{"compound": "PtBaO3", "space_group": "P6_3cm, #185", "method": "r²SCAN", "ΔHf [eV per atom]": -1.74}
{"compound": "TiCs2Br4F2", "space_group": "C2/m, #12", "method": "r2SCAN+rVV10", "ΔHf [eV per atom]": -2.34}
{"compound": "SnLi2Cs2I6", "space_group": "C2/m, #12", "method": "r2SCAN+rVV10", "ΔHf [eV per atom]": -1.24}
{"compound": "BiIn", "space_group": "F-43m, #216", "method": "r2SCAN+rVV10", "ΔHf [eV per atom]": -0.04}
{"compound": "ZnIrCsH6", "space_group": "P312, #149", "method": "r²SCAN", "ΔHf [eV per atom]": -0.28}
{"compound": "LaTaIr2Al", "space_group": "I-4m2", "method": "r²SCAN", "ΔHf [eV per atom]": -0.82}
{"compound": "MnP4O11", "space_group": "P2_1/c, #14", "method": "r2SCAN+U", "ΔHf [eV per atom]": -2.35}
{"compound": "CuMo4Nb5", "space_group": "P4/mmm, #123", "method": "r²SCAN", "ΔHf [eV per atom]": -0.06}
{"compound": "InBi3Se6", "space_group": "P2_1/m, #11", "method": "r2SCAN+rVV10", "ΔHf [eV per atom]": -0.48}
{"compound": "TiNiPtGa", "space_group": "F-43m", "method": "r²SCAN", "ΔHf [eV per atom]": -0.69}
{"compound": "BaGe2O2N2", "space_group": "Pbcn, #60", "method": "r²SCAN", "ΔHf [eV per atom]": -1.44}
{"compound": "CoFePaO6", "space_group": "P42nm", "method": "r2SCAN+U", "ΔHf [eV per atom]": -2.18}
{"compound": "CrB-type ZrAl", "space_group": "Cmcm", "experimental value": "formation enthalpy = -85 kJ/mol, or -0.44 eV/atom", "method": "r²SCAN", "ΔHf [eV per atom]": -0.52}
{"compound": "AgKSbBr5", "space_group": "C2/c, #15", "method": "r2SCAN+rVV10", "ΔHf [eV per atom]": -0.90}
{"compound": "ordered Hf0.5Zr0.5AgGe2", "space_group": "P4mm, #99", "method": "r²SCAN", "ΔHf [eV per atom]": -0.34}
{"compound": "CaLa2YRh", "space_group": "P4/mmm", "method": "r²SCAN", "ΔHf [eV per atom]": -0.31}
{"compound": "TcRh6Sn", "space_group": "P4/mmm", "method": "r²SCAN", "ΔHf [eV per atom]": -0.22}
{"compound": "In2Ti6CO", "space_group": "Fm-3m, #225", "method": "r²SCAN", "ΔHf [eV per atom]": -0.94}
{"compound": "Pt2CoFe5", "space_group": "I4/mmm, #139", "method": "r²SCAN", "ΔHf [eV per atom]": -0.19}
{"compound": "PuMnRa2O6", "space_group": "Fmmm, #69", "method": "r2SCAN+U", "ΔHf [eV per atom]": -2.92}
{"compound": "K2Ni(H2P2O7)2·2H2O", "space_group": "P-1, #2", "method": "r2SCAN+U", "ΔHf [eV per atom]": -1.92}
{"compound": "AlRh6Cr5", "space_group": "Immm, #71", "method": "r²SCAN", "ΔHf [eV per atom]": -0.29}
{"compound": "Ni4GeSb", "space_group": "Cmcm, #63", "method": "r²SCAN", "ΔHf [eV per atom]": -0.16}
{"compound": "dolomite-type SrMgC2O6", "method": "r²SCAN", "ΔHf [eV per atom]": -2.33}